[ωB97M-V/SMD//B3LYP-D4] fourth transition state in the aqueous cleavage of the Ge-O bond of Ge(OH)2F-OSiH3 (a cluster model of SiGe's oxide) by HF with H3O⁺, 3 further explicit waters, etchant at 1 mol/L, its parts already together, associative path; at this point: 2 H transfers: Ge–O(leaving group) Wiberg bond index = 0.51, IAO charge on the central Ge atom = 1.79 e, leaving-oxygen IAO charge = -0.88 e
[r2SCAN meta-GGA] a-InGaZnO4 model prepared by cooling at 3 K/ps, O atom (bonded to 3 Ga; 2.91 Å from the defect) at an O vacancy (charge +2; the missing O was bonded to 3 In; nearest metals In at 1.9 Å, In at 2.3 Å, In at 2.3 Å, Ga at 3.0 Å and Ga at 3.5 Å) (remark: such values missed their lab check; a learned potential made the glass): ¹⁷O quadrupolar coupling constant C_Q = 5.12 MHz, asymmetry ηQ of the quadrupole coupling tensor = 0.59
[r²SCAN molecular dynamics] clean Si(100)-p(2×2) (buckled dimers) + 10.2 Cl/nm², one impact of a neutral 25 eV Ar atom, incident along the normal, aimed at a point 0.1 Å from the highest Si atom, on a line that passes 1.85 Å from Cl 1.0 Å above the top and 0.10 Å from Si at the top, slab at 0 K, depths below the host's highest atom, negative above it (remark: one trajectory, not a mean): projectile kinetic energy at 53 fs = 1.08 eV, projectile kinetic energy at 77.9 fs = 1.44 eV, projectile kinetic energy at 101.9 fs = 1.45 eV, projectile kinetic energy at 125.9 fs = 1.43 eV
[r²SCAN ΔSCF on r²SCAN+rVV10 geometries] clean (0001) surface of ruthenium, surface Ru atom (bonded to 9 Ru, and to N of the adsorbate; 0.1 Å above the adsorbate-free surface's top heavy atom; one of 3 alike) beside adsorbed atomic N, surface coverage 0.99 nm⁻²: BE(Ru 3d5/2) relative to the Fermi edge with single-line experimental calibration = 279.97 eV, ΔBE(Ru 3d5/2) vs. the substrate peak = -0.02 eV, Ru 3d5/2 CLS in the initial-state approximation, relative to the substrate peak = 0.01 eV, final-state contribution to the Ru 3d5/2 core-level shift relative to the substrate peak = -0.03 eV
[B3LYP-D4/C-PCM] the third intermediate in the aqueous cleavage of the Si-Si bond of Si(OH)3-SiH3 (a cluster model of silicon) by HF2⁻ with NH4⁺, 3 further explicit waters, etchant at 1 mol/L, its parts already together, associative path; at this point: with the bond broken and a new group on the center: r(Si–Si_leaving) = 5.090 Å
[HSE06 hybrid DFT] AlSb [F-43m], B on Sb's site, with the pure elements as reservoirs (remark: not checked against measurements): midgap formation energy = 2.10 eV, ground-state defect charge for EF − EV = Eg/2 = -2 e, E_f(q = -2, EF = E_VBM) = 3.85 eV
[transition-state theory on optB88-vdW//r²SCAN+rVV10] amorphous SiO2 with 4.1×10¹⁴ OH/cm², Mo(CO)6 adsorbed on a full inhibitor layer of trimethoxy(phenyl)silane (bound by SiPh(OMe)3 + H* → SiC8H11O2* + CH4O; 2.1 per nm²), cell footprint 1.45 nm² (remark: not checked against measurements; one patch of a glass that a learned potential made; the slab has a lower form; with estimated vibrations): Arrhenius desorption activation energy of the intact molecule at 250 °C = 0.70 eV, lg(k_des/s⁻¹), molecular desorption, T = 150 °C = 8.0, lg(k_des/s⁻¹), molecular desorption, T = 250 °C = 9.7, lg(k_des/s⁻¹), molecular desorption, T = 350 °C = 10.7
[r2SCAN meta-GGA] Ga2O3 (amorphous), Ga atom (bonded to 4 O; 3.26 Å from the defect) at interstitial H (charge +1; as a hydroxyl; nearest metals Ga at 2.4 Å, Ga at 2.5 Å, Ga at 2.8 Å, Ga at 3.3 Å and Ga at 3.3 Å) (remark: such values missed their lab check; a learned potential made the glass; includes a lasting rearrangement of the glass): ⁷¹Ga QCC (C_Q) = -19.6 MHz, asymmetry ηQ of the quadrupole coupling tensor = 0.47
[DFT-LDA] zinc blende GaN with Yb on 25% of the cation sites, stress-free, one quasi-random Ga36Yb12N48 cell (remark: not checked against measurements): a-axis length = 4.610 Å
[HISS] interstitial hydrogen close to the interface of m-HfO2(001) with amorphous SiO2, on the a-SiO2 side, 6.3 Å from interface 1, bonds: 1 O at charge +1, 1 Si at charge -1 (remark: one site in one model; shallow levels aren't counted; its depth differs with its charge): stable charge state (EF at VBM of monoclinic HfO2) = 1 e, most stable charge state with the Fermi level at the conduction-band minimum of monoclinic HfO2 = -1 e
[r²SCAN on HSE06 geometries] monoclinic HfO2 [P21/c], In on Hf's site, charge +1, spin 1, about C1 symmetry, nucleus: O with 3 Hf at 2.10 to 2.15 Å and 1 O at 2.32 Å, 5.04 Å from the atom with the most spin (remark: a lower, rearranged state exists): quadrupolar coupling constant χ of oxygen-17 = -5.06 MHz, atomic spin population (Voronoi partitioning) = 0.329 electrons
[r²SCAN ΔSCF on r²SCAN+rVV10 geometries] Ge(100)(2×1) with 0.5 ML OH and 0.5 ML H paired on each dimer, with OH confined to one side of the row, Si atom (in C3H9Si; bonded to 3 C, and to O of the surface) of the adsorbed product of the step O-H* + SiMe3(NMe2) → O-SiMe3* + HNMe2, surface coverage 0.78 nm⁻² (remark: not checked against measurements; the product may have lower forms): binding-energy shift ΔEB of the Si 2p3/2 level from that of Si bound to N and 3 C in gaseous (CH3)3SiN(CH3)2 = -0.71 eV, initial-state part of the Si 2p3/2 shift (relative to Si bonded to N and 3 C in gaseous SiMe3(NMe2)) = 0.52 eV, final-state (screening) part of the Si 2p3/2 shift (relative to Si bonded to N and 3 C in gaseous SiMe3(NMe2)) = -1.23 eV
[r²SCAN+rVV10] clean Ge(001)-2×1, with its top layer of P, reaction 2 P (top layer) → P2(g) + a dimer vacancy (desorption of a group V dimer) at the two atoms of one dimer (bare P and bare P), 2.56 nm² cell (remark: not checked against measurements; for the first to leave a perfect terrace): reaction energy to the separated products = 4.64 eV
[r²SCAN ΔSCF on r²SCAN+rVV10 geometries] bare RuAl(110), surface Ru atom (bonded to 6 Al and 4 Ru, and to N of the adsorbate; 0.1 Å above the adsorbate-free surface's top heavy atom) beside intact adsorbed pyridine, coverage 1.00 per nm² (remark: its lab check passed, but had no case like this): ΔBE(Ru 3d5/2) vs. the substrate peak = 0.22 eV, Ru 3d5/2 CLS in the initial-state approximation, relative to the substrate peak = 0.33 eV, final-state contribution to the Ru 3d5/2 core-level shift relative to the substrate peak = -0.11 eV
[rev-vdW-DF2] decomposition of surface-bound NH2N to surface-bound NH2 and nitrogen adatom on Mo(110): dTS(N–N) of the breaking bond = 1.81 Å, absolute value of the transition-state imaginary frequency, frozen slab = 553 cm^-1, net Bader charge of the adsorbate at the transition state = -1.07 e, ZPE correction to the forward barrier = -0.09 eV
[DFT (PBEsol)] Σ75 (7-51)[11-2] symmetric tilt grain boundary in rock-salt TiN (remark: not checked against measurements): grain boundary energy = 2.451 J/m^2
[LAK] Zr5Sn3Si [#193], r2SCAN-optimized geometry: areal ballistic conductance for transport normal to the (0001) plane = 0.418 ×10¹⁵ S/m², areal ballistic conductance for transport normal to the (10-10) plane = 0.235 ×10¹⁵ S/m², areal ballistic conductance for transport normal to the (11-20) plane = 0.242 ×10¹⁵ S/m², areal ballistic conductance for transport normal to the (10-11) plane = 0.376 ×10¹⁵ S/m²
[RPBE] rhodium silicide [#62], P substituting for Rh (P(Rh)) (remark: not checked against measurements): defect formation energy relative to the lowest-energy P site at the Rh-rich limit where a native defect becomes spontaneous = 5.89 eV, defect formation energy relative to the lowest-energy P site at the Si-rich limit where a native defect becomes spontaneous = 0.21 eV, formation energy above that of the most favorable P site, for chemical potentials at the middle of their allowed range = 3.05 eV
[ωB97X-D3(BJ)] gas-phase protolysis Pt(MeCp)(CH3)3 + H2O2 → Pt(MeCp)(CH3)2(OOH) + CH4: molar activation entropy from infinitely separated reactants along the singlet reaction path at 1 bar and 298 K = -176.9 J/(mol K), ΔZPVE from the separated reactants to the singlet TS = -7.7 kJ mol⁻¹
[PBE0-D3(BJ) on r²SCAN+rVV10 geometries] amorphous TiO2, reaction Ti-O + H2O → Ti-OH + H-O of one molecule with one Ti-O bond, at one 1.88 Å bond picked for a low transition state, with the attacked Ti bonded to 5 O, and the leaving O to 3 Ti at angles of 101° and 127° to the bond (remark: barely checked against measurements; a learned potential made the glass; other bonds change too; probably about 0.2 eV too low, to judge by coupled cluster on molecules; the search is unsure in glasses with a metal; the attacked bond doesn't fully break): barrier height ΔE‡ relative to the infinitely separated molecule and glass = -0.14 eV, reaction barrier measured from the molecule's most stable state beside the bond = 0.76 eV
[r²SCAN+rVV10] (0001)-oriented beta-Si3N4 with surface concentrations of 6.0 NH2/nm2 and 6.0 NH/nm2, reaction N-SiH2I* + N → N-SiHI* + NH (hydrogen abstraction by a radical; following N-H* + SiH2I2 → N-SiH2I* + HI; the grafted Si is bonded to one NH of the surface), calculated in a cell of 1.50 square nanometers (remark: not checked against measurements): activation energy Ea measured from the adsorbed state = 0.36 eV, energy of the transition state with respect to the infinitely separated reactants = 0.25 eV, reverse barrier height measured from the adsorbed product state = 0.25 eV, largest energy rise from any state to any later state along the reaction coordinate, including product desorption = 0.36 eV
[LC-ωPBE-D3(BJ)/SMD//B3LYP-D4] aqueous cleavage of the Si-Si bond of Si(AsH2)(SiH3)(OH)-SiH3 (a cluster model of silicon with arsenic) by HF, 3 additional explicit water molecules, 1 M etchant, associative mechanism (remark: this method missed its lab check): Gibbs free energy barrier at 25 °C (largest rise from the reactants or any preceding minimum) = 111.7 kJ mol⁻¹, log10 of the reaction rate per bond in 1/s from the Eyring equation at 25 °C with 1 M etchant = -6.8
[r²SCAN+rVV10] Hf0.5Zr0.5O2 (polar orthorhombic Pca2₁) doped with La on 6.25% of the cation sublattice and charge-balanced by vacancies on 1.56% of O sites, biaxially strained (+1%) (111) film, single Hf15Zr15La2O63 SQS, coherent polarization reversal, O-crossing path through Pbcm (cation planes traversed) (remark: this method missed its lab check; real films switch at far lower fields): theoretical intrinsic coercivity from the steepest slope of the polarization-reversal path, forward = 17.4 MV/cm, backward intrinsic coercive field (maximum-slope estimate from the switching path) = 16.0 MV/cm
[DFT-LDA] perovskite-type SrTiO3, (111) film clamped to the lattice of SrIrO3, space group Cc, pseudocubic axes a ≤ b ≤ c, single domain at 0 K and fixed strain (remark: the same calculation in r2SCAN+rVV10 missed its lab check; a very soft mode makes the permittivity uncertain normal to the film; functionals disagree over twofold along one direction; functionals disagree on how polar it is; the cell is polar, so this may be a frozen ferroelectric's response; omits the quantum motion that keeps real SrTiO3 non-polar): smallest principal component of the static permittivity tensor = 350, second-largest eigenvalue of the total (electronic + ionic) dielectric tensor = 760, maximum principal static relative permittivity = 1390
[ωB97M-V/C-PCM//B3LYP-D4] aqueous Si-H hydrolysis of the SiGe model cluster Si(GeH3)F2-H by H2O, pure water, 3 explicit water molecules added, associative alternative to the lowest pathway identified (remark: this method missed its lab check; rough, as a constrained structure stands in for a saddle): Gibbs free energy barrier at 25 °C (largest rise from the reactants or any preceding minimum) = 76.3 kJ mol⁻¹
[RPBE on r²SCAN+rVV10 geometries] single silver adatom on suspended monolayer WS2 (1H polytype) without defects (remark: not checked against measurements): energy barrier for passing through the monolayer from the landing site = 8.09 eV
[PBEsol on HSE06 geometries] wurtzite ZnO [P63mc], vacancy of O next to a vacancy of Zn, charge +1, spin 1/2, about C1 symmetry, nucleus: Zn with 4 O at 1.93 to 2.00 Å, 2.0 Å from the atom with the most spin, the lower in isotropic coupling's size of 2 such: ⁶⁷Zn quadrupolar coupling constant CQ = 12.6 MHz, atomic spin population (Voronoi partitioning) = 0.013 electrons
[harmonic transition-state theory on rev-vdW-DF2] reaction NO* → N* + O* on Mo/N-terminated β-Mo2N(001) (remark: this method missed its lab check on barriers): lg(k_fwd/s⁻¹) at 200 °C = 10.1, lg(k_fwd/s⁻¹) at 300 °C = 10.7, lg(k_fwd/s⁻¹) at 400 °C = 11.1, log₁₀(k_−1/s⁻¹), reverse step, per site with θ = 1 for each reacting adsorbate, T = 300 °C = -6.0
[HSE06 ΔSCF on r²SCAN+rVV10 geometries] clean α-Al2O3(0001) surface, surface Al atom (bonded to 3 O, and to F of the adsorbate; 0.4 Å above the adsorbate-free surface's top heavy atom) beside intact adsorbed SiF4, surface coverage 0.73 nm⁻² (remark: its lab check passed, but had no case like this; partly dissociated, with a bond stretched by over 18%; a bond of the surface opens): ΔBE(Al 2p3/2) vs. the substrate peak = 0.86 eV
[LC-ωPBE-D3(BJ)/SMD//B3LYP-D4] aqueous oxidation of the Si-H bond of Si(OSiH3)3-H (a cluster model of silicon's native oxide) by H2O2 with H3O⁺, 3 further explicit waters, etchant at 1 mol/L, its parts already together, an alternative to the lowest path found, one-step oxidation (remark: this method missed its lab check): Gibbs free energy barrier at 25 °C (largest rise from the reactants or any preceding minimum) = 149.4 kJ mol⁻¹
[r²SCAN ΔSCF] ordered Hf0.5Zr0.5O2 [#7], F-F pair (F(O)–F(O)), polar orthorhombic phase, Hf and Zr in alternate (001) planes, charge -2, on the O site with 2 Zr at 2.04 to 2.16 Å and 1 Hf at 2.13 Å and the O site with 2 Zr at 2.03 to 2.16 Å and 1 Hf at 2.13 Å, atom: Zr with 6 O at 2.20 to 2.88 Å and 2 F at 2.20 to 2.31 Å, 2.2 Å from the defect (remark: such values missed their lab check, which had only other elements): change in zirconium 3d binding energy from its perfect-crystal value = -2.64 eV, initial-state contribution to the Zr 3d core-level shift relative to the perfect crystal = -1.46 eV, final-state contribution to the Zr 3d core-level shift relative to the perfect crystal = -1.18 eV
[r²SCAN+rVV10] S-substitutional H in freestanding ML 2H-WS2 (remark: such values missed their lab check): trap level Et − Ev (+1/0) = 0.55 eV, trap depth Ec − Et (+1/0) = 1.42 eV, defect level ε(+1/0) with respect to the vacuum level = -5.40 eV, trap level Et − Ev (0/-1) = 1.66 eV, trap depth Ec − Et (0/-1) = 0.32 eV, defect level ε(0/-1) with respect to the vacuum level = -4.29 eV